Computed values

Within r2SCAN, Hf3Sb (I-4) is found to have a formation energy of -0.44 eV per atom.

Within rev-vdW-DF2, 1T-TiS2 (no spin) is found to have a formation energy of -1.40 eV per atom. In experiments on TiS2 (hexagonal, P-3m1), the formation enthalpy is -407.1 kJ/mol (298 K).

BaZn2(PO4)2 (P21/c) was studied in r2SCAN, where its formation energy equals -2.51 eV per atom.

Al2CdGeN4 (I-42m) was studied in r2SCAN, where its formation energy equals -0.81 eV per atom.

NiZr63 (Im-3m) (no spin) was studied in r2SCAN, where its formation energy equals 0.09 eV per atom.

Sn8Ge15VO48 (P1) was studied in r2SCAN, where its formation energy equals -1.79 eV per atom.

Within r2SCAN, IrScAs (Pnma) is found to have a formation energy of -1.06 eV per atom.

Within r2SCAN, Pd5Fe2 (I4/mmm) is found to have a formation energy of -0.15 eV per atom.

Mn2NF (Cm) was studied in r2SCAN, where its formation energy equals -1.29 eV per atom.

Within r2SCAN, ScAuBa2O4 (P4/mmm) is found to have a formation energy of -2.77 eV per atom.

Co3Fe2Ge (Immm) was studied in r2SCAN, where its formation energy equals -0.21 eV per atom.

Within r2SCAN, In4Rh2Tm5 (Pbam) is found to have a formation energy of -0.81 eV per atom.

Cd4OS3 (Pmn21) was studied in r2SCAN, where its formation energy equals -0.89 eV per atom.

hexagonal La2O3 (P-3m1) was studied in r2SCANh, where its formation energy equals -3.71 eV per atom. In the lab, it shows a formation enthalpy of -1794.1 kJ/mol (298 K).

Within r2SCAN, Mg2BN2Br (C2/c) is found to have a formation energy of -1.28 eV per atom.

Within PBEsol, Ti2VIn (P4/mmm) is found to have a formation energy of -0.14 eV per atom.